{"formula": "SrMgScPt2", "sg": "I-4m2", "xc": "HSE06", "remark": "without LO-TO splitting", "highest Γ-point phonon frequency [cm-1]": 298}
{"formula": "Li2InBr3", "sg": "P-4m2", "case": "at 4 GPa", "xc": "PBEsol", "remark": "without LO-TO splitting", "highest Γ-point phonon frequency [cm-1]": 461}
{"formula": "VB2", "sg": "R-3m", "xc": "r2SCAN", "remark": "without LO-TO splitting", "highest Γ-point phonon frequency [cm-1]": 989}
{"formula": "Sn2SSe3", "sg": "P-3m1, trigonal", "xc": "rVV10", "remark": "without LO-TO splitting", "highest Γ-point phonon frequency [cm-1]": 264}
{"formula": "B1 PbSe", "xc": "rev-vdW-DF2", "remark": "without LO-TO splitting", "highest Γ-point phonon frequency [cm-1]": 48, "observed": "zone-centre TO phonon = 44 cm⁻¹ (NaCl type, 77 K)"}
{"formula": "Sr2CuSi", "sg": "Amm2", "xc": "MACE-MPA-0 (machine-learned potential)", "remark": "without LO-TO splitting", "highest Γ-point phonon frequency [cm-1]": 254}
{"formula": "Li5Pd", "sg": "P-62m, hexagonal", "xc": "PBEsol", "remark": "without LO-TO splitting", "highest Γ-point phonon frequency [cm-1]": 428}
{"formula": "GdScCu2O2Te2", "sg": "P4mm, tetragonal", "xc": "MACE-MPA-0 (machine-learned potential)", "remark": "without LO-TO splitting", "highest Γ-point phonon frequency [cm-1]": 455}